Computed values

Within DFT (PBEsol), tetragonal AgAl$_4$ in I4/m (at the lattice parameters of CuAl$_4$) is found to have an electronic density of states near the Fermi level (within about 0.2 eV) of 0.340 states/eV per atom, an unscreened plasma energy averaged over polarisation directions of 9.528 eV, an intraband plasma frequency ω$_p$ (E ∥ ab) of 9.109 eV, a free-carrier plasma energy in the c direction of 10.31 eV, a direction-averaged ρλ of 7.026 10⁻¹⁶ Ω m² and a bulk resistivity × MFP, basal plane of 7.805 10⁻¹⁶ Ω m². Within DFT (PBEsol), trigonal MgCd$_2$Te$_3$ in P3m1 is found to have a length of lattice vector a of 4.584 Å, a c-axis lattice parameter of 11.19 Å, a mass per unit volume of 5.153 g/cm3 and a mean nearest-neighbour (NN) spacing of 2.799 Å. cubic silver hexachloroplatinate in Fm$\bar{3}$m was studied in SCAN, where its hole effective mass (harmonic mean over directions) equals 1.714 m₀. Within DFT (PBEsol), hexagonal close-packed rhenium (under an applied pressure of 6 GPa) (remark: without LO-TO splitting) is found to have a highest phonon wavenumber at q = 0 (without LO–TO splitting) of 120 cm^-1.